Simulation summary

We ran r²SCAN on W substituting for Si at the Σ11 (113)[1-10] symmetric tilt grain boundary in fluorite CoSi2 (1.07 solute atoms per nm²) and found that its shortest W-Co contact is 2.33 angstrom, its shortest W-Si contact is 2.58 angstrom and its normal expansion relative to the clean grain boundary is 0.02 angstrom.